First-principles data

scalar-relativistic r2SCAN gives an isolated neutral Ar–Nb atom pair (lowest electronic state found, head-on collision, by centre-of-mass energy) (remark: not checked against measurements) a r_min at 1000 eV of 0.553 Å and a r_min at 3000 eV of 0.3786 Å.
scalar-relativistic Hartree-Fock gives an isolated neutral S–Pb atom pair (lowest electronic state found, head-on collision, by centre-of-mass energy) (remark: not checked against measurements) a r_min at 300 eV of 0.858 Å, a r_min at 1000 eV of 0.615 Å and a r_min at 3000 eV of 0.4285 Å.